DFT results

| compound | system | functional | remark | ν_anh (Morse estimate) [cm⁻¹] |
|---|---|---|---|---|
| SiO₂(101) (α-cristobalite, 4.9 single silanols/nm²) | band of the O-H stretch of weakly hydrogen-bonded OH bonded to Si (one mode per cell) at the reacting site after the step O-Ru(C5H5)(CO)2* + H2O → O-Ru(OH)(CO)2* + CpH (earlier: RuCpEt(CO)2 binds at O-H and loses Et as C2H6), 1.6 nm² surface cell | r2SCAN+rVV10 | such values missed their lab check in r2SCAN+rVV10; the product may have lower forms; rough for a hydrogen-bonded group | 3517 |
| hydroxylated α-Al2O3(0001), with 15.3 bridging OH per nm² | band of the O-H stretch of hydrogen-bonded OH bonded to two Al (2 modes per cell) at the reacting site before the step O-H* + (O)2HfCl2* → (O)3HfCl* + HCl (earlier: HfCl4 binds at O-H and loses Cl as HCl, then the grafted group loses Cl as HCl to another O-H), 1.4 nm² cell | r2SCAN+rVV10 | such values missed their lab check in r2SCAN+rVV10; rough for a hydrogen-bonded group | 3391 |
| (0001) surface of β-Si₃N₄ bearing 6.0 NH₂ and 6.0 NH per square nanometer | band of the N-H stretch of weakly hydrogen-bonded NH bonded to two Si (one mode per cell) at the reacting site before the step N-H* + N-HfCl3* → (N)2HfCl2* + HCl (earlier: HfCl4 binds at N-H and loses Cl as HCl), 1.5 nm² surface cell | r2SCAN+rVV10 | such values missed their lab check in r2SCAN+rVV10; rough for a hydrogen-bonded group | 3328 |